DFT results

Compound	Symmetry	Case	Functional	Result
CaYPd6	P-6m2	neutral Y interstitial, 24-atom cell	r²SCAN	mean density of states in a window of roughly ±0.4 eV centred on EF 0.332 states/eV per atom
Ga2VO4	Imma	neutral O self-interstitial (O_i), 28-site supercell	AM05	mean density of states in a window of roughly ±0.4 eV centred on EF 0.262 states/eV per atom; net magnetic moment of the simulation cell (spin only) 0.001 μB; highest spin moment of any atom 2.211 μB
Hf2PbC	P63/mmc	Si substituting for C, 1 in 8	r²SCAN	mean density of states in a window of roughly ±0.4 eV centred on EF 0.377 states/eV per atom
Ag3Co5	P3m1	Au substitutional on Ag (Au_Ag) (site 2 of 3), 16.7% Au substitution	r²SCAN	mean density of states in a window of roughly ±0.4 eV centred on EF 0.721 states/eV per atom; near-EF spin polarization -64.41 %; net magnetic moment of the simulation cell (spin only) 18.91 μB; highest spin moment of any atom 2.071 μB